- ordered Cd₀.₂Hg₀.₈S₀.₄Se₀.₆ (Imm2, No. 44): HSE06 theoretical band gap 0.33 eV
- Ag₂Cu₃(101̄1) surface (R3̄m, No. 166), thickness t = 9.4 Å: SCAN+rVV10 D(E) averaged from about 0.2 eV below to about 0.2 eV above EF 0.270 states/eV per atom
- SnAs (I4mm): r2SCAN average volume per atom 25.0 Å3/atom
- ordered Ta₀.₅Nb₀.₅NiAl₂ (Cm, No. 8), W_{Ta}, on 1 of 4 sublattice sites: LDA D(E) averaged from about 0.4 eV below to about 0.4 eV above EF 0.710 states/eV per atom
- Sc3Ru2Ir, (10-10) film, about 8 Å thick ({211} on the underlying cubic axes), with Rh for the outermost Ir: PBEsol theoretical band gap 0.00 eV
- YPtAu₂ (I4̄m2, No. 119), Pt_{Au}⁰ (site 1 of 2), supercell size: 36 atoms: HSE06 D(E) averaged from about 0.4 eV below to about 0.4 eV above EF 0.256 states/eV per atom
- CaBiSbO₆ (P312, No. 149): PBEsol formation energy -1.70 eV atom⁻¹
- CsLiSeO4 (F-43m): LDA theoretical minimum direct band gap 4.138 eV
- CsBH₄(001) surface (F4̄3m, No. 216), thickness t = 7.2 Å: LDA (remark: doubtful: it includes the strain energy of another functional's geometry) surface energy 0.13 J/m^2
- ZrCrB (P4/nmm), (001) surface, 20.1 Å film: rev-vdW-DF2 D(E) averaged from about 0.2 eV below to about 0.2 eV above EF 0.626 states/eV per atom
- CoNi₂(001) surface (Immm, No. 71), thickness t = 11.0 Å: HISS (remark: doubtful: the cells may be in different spin or electronic states, so their differences needn't come from the stated change) D(E) averaged from about 0.2 eV below to about 0.2 eV above EF 0.255 states/eV per atom, DOS spin polarization near EF -18.19 %, largest on-site spin moment 2.252 μ_B
- In₆AlP₃As₄ (Cm, No. 8): PBEsol lattice parameter a 6.669 Å, lattice constant b 3.874 Å, lattice constant c 22.80 Å
- ordered Sn₀.₅Si₀.₅O₂ (Pmmm, No. 47): r2SCAN harmonic average of the effective mass of holes over crystal directions 1.679 m_e
- Nb₂V₃Mo₂(0001) surface (R3̄m, No. 166), thickness t = 6.2 Å: r2SCAN D(E) averaged from about 0.2 eV below to about 0.2 eV above EF 0.753 states/eV per atom, DOS spin polarization near EF 5.96 %, largest on-site spin moment 2.400 μ_B
- Au2InSn3 (P-6m2), Al substituting for Sn (site 4 of 4), 1 in 18: PET-OMat-S (machine-learned potential) ΔE_sub -0.08 eV
- Zr₂TiTe₆ (C2/m, No. 12), 2D sheet, thickness of 2 layers: HSE06+D3(BJ) theoretical band gap 0.00 eV
- Mg₃Rh₂Zn₄(100) surface (C2/m, No. 12), thickness t = 12.5 Å: PBEsol surface energy 1.55 J/m^2
- CuAlTe₂ (Pm, No. 6), 2D sheet, thickness of 2 layers: r2SCAN+D3(BJ) cleaving energy 0.34 J/m^2
- Ni2SiO4 (Fd-3m), Na substituting for Ni, 1 in 16: PBEsol ΔE_sub -1.66 eV
- Nb₂Au₃ (I4/mmm, No. 139): HSE06 (remark: doubtful: it includes the strain energy of another functional's geometry) formation energy -0.09 eV atom⁻¹
- Ca8PN4 (F-43m), (001) surface, 10.5 Å film: optPBE-vdW (remark: doubtful: it includes the strain energy of another functional's geometry) surface energy 0.52 J/m^2
- n = 2 Ruddlesden–Popper Sr₃Ti₂O₇, P_{O} (site 1 of 3), on 1 of 28 sublattice sites: HSE06 theoretical largest energy gap near the Fermi level 1.498 eV, theoretical occupied-unoccupied gap 1.498 eV, net spin magnetic moment per cell 1 μ_B, largest on-site spin moment 0.454 μ_B [experimental value: undoped Sr3Ti2O7 (layered perovskite, I4/mmm): band gap = 3.2 eV]
- ScTi₃As₂ (I4mm, No. 107), V_{Sc}⁰, relative to the pure elements, supercell of 30 atoms: AM05 (remark: doubtful: it includes the strain energy of another functional's geometry) defect formation enthalpy ΔHf 3.66 eV
- TiMoAl₄, (001)-oriented film, ~12 Å thick ({001} of the parent tetragonal lattice): MS1 WF 4.25 eV
- TiCr2 (Fd-3m), Hf substituting for Ti, 1 in 8: LAK (remark: doubtful: it includes the strain energy of another functional's geometry) ΔE_sub 0.15 eV
- TaWMoSi₆ (I4mm, No. 107): r2SCAN lattice parameter a 3.224 Å, lattice constant c 23.80 Å
- Ca4GaSb (P4/mmm), neutral Ga-on-Sb antisite, 24-atom cell, from the pure elements: PBEsol defect formation enthalpy ΔHf 2.23 eV
- ZrTa₂Al₄(101) surface (I4/mmm, No. 139), thickness t = 12.6 Å: HSE06 WF 4.55 eV
- LaTeO₄F(010) surface (C2/m, No. 12), thickness t = 7.6 Å: HSE06 E_vac − E_VBM 8.52 eV
- Ta₅Mo₂(001) surface (C2/m, No. 12), thickness t = 14.3 Å: optB88-vdW WF 4.05 eV
- LaCu4In (F-43m), neutral La vacancy, 24-atom cell, from the pure elements: r2SCAN+SOC defect formation enthalpy ΔHf 2.25 eV
- Sr₂NiO₃Cl(100) surface (P4/nmm, No. 129), thickness t = 5.7 Å: r2SCAN+rVV10 WF 4.48 eV